Pd$_{3}$Bi$_{2}$S$_{2}$ in I2$_{1}$3, point defect Sb$_{\mathrm{Bi}}$, 1/8 substitution by HSE06 hybrid DFT -> ΔE$_{sub}$ 0.08 eV
TaWGe in P31m, point defect Mo$_{\mathrm{Ta}}$, 1/9 substitution by DFT (PBEsol) -> ΔE$_{sub}$ 0.82 eV
HfNiCuIn in P$\bar{3}$m1, point defect Ta$_{\mathrm{Hf}}$, 1/8 substitution by DFT (PBEsol) -> ΔE$_{sub}$ 1.09 eV
Heusler Co2MnGa in Fm-3m, Cr substituting for Co, 1 in 16 by r2SCAN meta-GGA (remark: doubtful) -> ΔE$_{sub}$ 0.04 eV
B2 PdCu in Pm-3m, Ag substituting for Pd, 1 in 16 by HSE06 hybrid DFT -> ΔE$_{sub}$ 0.17 eV
TiPd$_{2}$ in I4/mmm, point defect Ga$_{\mathrm{Pd}}$, 1/18 substitution by HSE06 hybrid DFT -> ΔE$_{sub}$ -0.69 eV
Ba$_{2}$Pd$_{4}$Sn$_{3}$Bi in P$\bar{4}$m2, point defect Mg$_{\mathrm{Sn}}$ (4-fold site), 1/9 substitution by PET-OMat-S (machine-learned potential) -> ΔE$_{sub}$ 0.16 eV
LiNbO3-type ZnTiO$_{3}$ in R3c, point defect Ru$_{\mathrm{Zn}}$, 1/8 substitution by MACE-MPA-0 (machine-learned potential) -> ΔE$_{sub}$ 2.53 eV